Computed values

r2SCAN+rVV10//rev-vdW-DF2 predicts that CH3CH2OH* + I* → CH3CH2O* + HI* over Mo(110) at an I precoverage of 5.3 per nm² (simulation cell of 1.12 nm² in the surface plane) (remark: the same calculation in rev-vdW-DF2 missed its lab check on clean surfaces' barriers; the layer rearranges into a higher form than its reference, and a lower one may exist) has an E_a relative to separately adsorbed reactants of 1.71 eV, a transition-state energy relative to the separately adsorbed products of 0.82 eV and a transition-state energy relative to that on the clean surface, both referenced to the gas phase of 1.42 eV.
r2SCAN+rVV10//rev-vdW-DF2 gives the reaction cyclo[CH(O)CHCH2CH2CHCH]* + O* → cyclo[CH(O)CHCHCH2CHCH]* + OH* on Ir(100) (remark: the same calculation in rev-vdW-DF2 missed its lab check) an E_a relative to separately adsorbed reactants of 1.24 eV.